First-principles data

Pt$_{3}$NiGe$_{2}$Si$_{2}$ (space group #6), under biaxial strain of +1.6% in the (010) plane, other dimensions fixed / PBE / average DOS within approximately ±0.2 eV of the Fermi level 0.316 states/eV per atom / strain-induced change in total energy 7.520 meV/atom / mean in-plane normal stress in the tension-positive convention 4.825 GPa
fluorite-type nickel disilicide / PBE / average DOS within approximately ±0.2 eV of the Fermi level 0.303 states/eV per atom / average Fermi velocity 6.960 10⁵ m/s
WMo (space group Ama2), -1.2% uniaxial strain along [010] / r²SCAN (remark: doubtful) / average DOS within approximately ±0.2 eV of the Fermi level 0.381 states/eV per atom
ScTaFe3Pt3 (space group P-4m2) / AM05 / average DOS within approximately ±0.2 eV of the Fermi level 0.665 states/eV per atom / spin polarization around the Fermi energy -86.14 % / largest single-site spin moment (m$_{max}$) 2.228 μ_B
LiZn intermetallic (space group #221) / PBE+D3(BJ) / average DOS within approximately ±0.2 eV of the Fermi level 0.302 states/eV per atom / average Fermi velocity 10.80 10⁵ m/s
La2AgPb (space group P4/mmm), at 6 GPa / PBE (remark: doubtful: the average over energy may be far from the value at the Fermi level itself, and can even change the other way) / average DOS within approximately ±0.2 eV of the Fermi level 0.848 states/eV per atom
TaNbMo$_{2}$ intermetallic (space group #10) / LDA / average DOS within approximately ±0.2 eV of the Fermi level 0.681 states/eV per atom / average Fermi velocity 5.919 10⁵ m/s
Fe$_{7}$Co intermetallic (space group #71), under biaxial strain of +1% in the (001) plane, other dimensions fixed / PBEsol / average DOS within approximately ±0.2 eV of the Fermi level 0.820 states/eV per atom / spin polarization around the Fermi energy 33.98 % / largest single-site spin moment (m$_{max}$) 2.526 μ_B / strain-induced change in total energy 3.287 meV/atom / mean in-plane normal stress in the tension-positive convention 4.714 GPa